Calculated properties

- pristine (001) facet of m-HfO2, Cl atom (bonded to 2 Hf of the surface; Cl-surface Hf 2.51 to 2.79 Å) of reacted Si2Cl6 (split into Cl4Si2 (on O) and 2 × Cl (on Hf)), adsorption density 0.95 nm⁻²: r²SCAN ΔSCF on r²SCAN+rVV10 geometries (remark: not checked against measurements; the surface is metastable, as it has a lower form; other products may be lower) chemical shift ΔE_b of the chlorine 2p3/2 binding energy relative to chlorine bonded to silicon in Si2Cl6 vapour -1.57 eV, Cl 2p3/2 BE shift, initial-state part (reference: Cl bonded to Si in gas-phase Si2Cl6) -0.17 eV, final-state contribution to the Cl 2p3/2 core-level shift relative to Cl bonded to Si in gas-phase Si2Cl6 -1.40 eV
- W(110), with half a layer of O in threefold hollows (2×1), Cl atom (bonded to 3 W of the surface) of reacted SiMe3Cl (split into C3H9Si (on O) and Cl (on W)), coverage 0.88 per nm²: r²SCAN ΔSCF on r²SCAN+rVV10 geometries (remark: not checked against measurements; other products may be lower) core-level Cl 2p3/2 binding-energy shift (relative to Cl bonded to Si in gaseous SiMe3Cl, after adding the adsorbate-free surface's work function) -1.04 eV, initial-state part of the Cl 2p3/2 shift (relative to Cl bonded to Si in gaseous SiMe3Cl, after adding the adsorbate-free surface's work function) 2.14 eV, final-state (screening) part of the Cl 2p3/2 shift (relative to Cl bonded to Si in gaseous SiMe3Cl, after adding the adsorbate-free surface's work function) -3.18 eV
- adsorbate-free Co(0001), Cl atom (in Cl3OW; bonded to W) of reacted WOCl4 (split into Cl3OW (on Co) and Cl (on Co)), adsorption density 1.19 nm⁻²: r²SCAN ΔSCF on r²SCAN+rVV10 geometries (remark: not checked against measurements; other products may be lower) Cl 2p3/2 BE shift (after adding the work function of the surface without adsorbates, reference: Cl attached to W in WOCl4 vapor) -2.82 eV, Cl 2p3/2 BE shift, initial-state part (adsorbate-free surface WF added, reference: Cl bonded to W in gas-phase WOCl4) -0.76 eV, electronic relaxation part of the work-function-corrected chlorine 2p3/2 XPS shift vs. Cl attached to W in WOCl4 vapour (Φ of the adsorbate-free surface added) -2.06 eV